First-principles data

| Crystal | Symmetry | System | Method | Remark | Result |
|---|---|---|---|---|---|
| tetragonal CrZnAl2 | #119 | - | hybrid DFT (HSE06) | doubtful: a missing or small moment may come from starting with too little spin, or none | elastic modulus C44 109.7 GPa |
| Be4Te3Se | Amm2 | +2% biaxial strain in the (010) plane | PET-MAD-S 1.6+D3(BJ) (machine-learned potential) | - | mean atomic volume 22 Å³ per atom |